Simulation summary

Fe [Fm-3m, no. 225] | GGA-PBEsol | VRH Poisson's ratio 0.252 | polycrystalline longitudinal sound velocity 7.811 km/s | speed of sound (shear waves, polycrystal) 4.499 km/s | elastic-constant Debye temperature T_D 694.0 K [expt.: Fe (Im-3m): Poisson's ratio 0.29 (Armco iron), longitudinal speed of sound 5.84 km/s; Fe (phase not stated): Debye temperature 470 K (low-temperature limit, approximate); Fe (α, Im-3m): transverse speed of sound 3.24 km/s (298 K)]
CrPdAs [Pnma], (010) surface, 7.5 Å film | DFT-LDA | electron work function 4.87 eV